Calculations on the (11-20) facet of Hf2S (hafnium sulfide) [P63/mmc] (5.0 Å slab) with PBEsol yield a surface energy σ of 2.0 J/m².